Computed values

(2×1) reconstruction of clean Si(001), band of the bend of GeH bonded to three Si (2 modes per cell) at the reacting site after the step AsH3(g) → AsH2* + H* (at neighbouring atoms of two dimers in one row (bare Ge and bare Ge)), supercell cross-section 2.4 nm²; r2SCAN+rVV10 (remark: not checked against measurements; this method's intensities are noisy on Si and Ge, and weak ones by twofold or more; the product may have lower forms); infrared intensity (per cell, field normal to the surface): 0.0 km/mol
hydroxylated monoclinic HfO2(-111) with terminal and bridging OH densities of 2.3 and 2.3 nm⁻² respectively, band of the O-H stretch of OH bonded to Hf (one mode per cell) at the reacting site before the step O-H* + Hf(OMe)4 → O-Hf(OMe)3* + MeOH, supercell cross-section 1.3 nm²; rev-vdW-DF2 (remark: not checked against measurements); infrared intensity (per cell, field normal to the surface): 12 km/mol
α-cristobalite SiO2(101) with a single-silanol density of 4.9 nm⁻², band of the antisymmetric deformation of CH3 bonded to C (mixed with the scissor of CH2 bonded to two C; 2 modes per cell) at the reacting site after the step O-H* + Si(nPr)Cl3 → O-Si(nPr)Cl2* + HCl, supercell cross-section 1.6 nm²; DFT-PBEsol (remark: not checked against measurements; the product may have lower forms; rough, from few k-points); infrared intensity (per cell, summed over both in-plane directions): 11 km/mol
amorphous Si3N4 with 4.3 F and 4.3 NH per nm², band of the N-H stretch of NH bonded to two Si (3 modes per cell), supercell cross-section 1.2 nm²; r2SCAN+rVV10 (remark: not checked against measurements; one small patch, and a learned potential made the glass); infrared intensity (per cell, field normal to the surface): 49 km/mol
hydroxylated α-Al2O3(0001) surface with 5.1 terminal and 5.1 bridging OH groups per nm², band of the Al-O stretch of OH bonded to Al (mixed with the motion of the slab's own bonds; 7 modes per cell), supercell cross-section 1.4 nm²; r2SCAN+rVV10 (remark: not checked against measurements); infrared intensity (per cell, field normal to the surface): 290 km/mol